beta-NaFeO2-type MgSiN₂ / DD-r2SCANH / DD-r²SCANH E_g(min. direct) − E_g(fundamental) 0.45 eV
YIrBi [F-43m, cubic] / PBEsol with the coupling to phonons / electronic heat capacity coefficient γ_el 9.59 mJ/(mol K²)
BaGaSbO [Pmn21] / DFT-HSE06 / calculated E_g (direct) 1.60 eV / calculated band gap with SOC 1.50 eV
K₅CuAs₂ [P6₃/mmc, hexagonal] / r2SCAN+rVV10 with independent particles and HSE06's gap, where absorption reaches 1 per μm (remark: by direct transitions alone, 0.65 eV above the indirect gap) / photon energy at α = 1 × 10⁴ cm⁻¹ 1.65 eV
Sr₃ZnTa₂O₉ [P-3m1, trigonal] / DD-r2SCANH with spin-orbit coupling / calculated bandgap 5.89 eV
MoTeO₆ [Pc, monoclinic] / DFT-r2SCAN / ε_s 26.7
Sb₃AsO₂S₄ [P1, triclinic] / DD-r2SCANH with spin-orbit coupling / calculated bandgap 1.50 eV
PbSnF₆ [R-3, rhombohedral] / DFT-PBEsol / formation energy per atom -2.43 eV/atom
Sr₂GaNbO₆ [C2/m, monoclinic] / r2SCAN+rVV10 / formation energy per atom -3.05 eV/atom
Sc₄Se₄S [I4/m, tetragonal], wavelength: 633, thickness: 200 / DFT-PBEsol / ΔR between polarizations at 633 nm 4 points
NaTaWB₆ [R-3m, rhombohedral] / DFT-r2SCAN / density 9.31 g cm⁻³ / signed distance to the hull of all other phases (positive above) 40 meV per atom / cohesive energy of the solid 6.39 eV/atom / total DOS at the Fermi energy 0.09 per eV per atom
Ti₂CH [R-3m, rhombohedral] / PBEsol, quasi-harmonic to first order / orientationally averaged linear TEC α at T = 300 K (GGA-PBEsol) 5.3 ×10⁻⁶ K⁻¹ / DFT-PBEsol average linear TEC in the range 300–1000 K 7.6 ×10⁻⁶ K⁻¹ / mode-averaged Grüneisen parameter at 300 K calculated with the PBEsol functional 1.02
LiPF₆ [R-3, rhombohedral] / r2SCAN+rVV10 / signed distance to the hull of all other phases (positive above) 45 meV per atom
Cs₂PtSb₂ [Cmcm, orthorhombic] / DFT-HSE06 / calculated E_g (direct) 1.43 eV
NaBr₂ [I4/mmm, tetragonal] / r2SCAN+rVV10 / spectral width of the transparent region above the lowest plasmon frequency 2.88 eV / hyperbolic window width ΔE 4.65 eV / C*_ab 0.00 / lightness index L* 67 / CIE a* 0.00 / CIELAB yellow-blue coordinate b* 0.00
NiSb₂ [Pa-3, cubic] / DFT-r2SCAN / smallest principal value of the plasma frequency tensor 2.69 eV / free-carrier plasma frequency along the direction where it is highest 2.69 eV / root mean square Fermi velocity 4.40 10⁵ m/s / resistivity–mean free path product 31.6 10⁻¹⁶ Ω m² / product of bulk resistivity and mean free path along the most favourable axis 31.6 10⁻¹⁶ Ω m² / resistivity times electron mean free path along the axis where the product is largest 31.6 10⁻¹⁶ Ω m²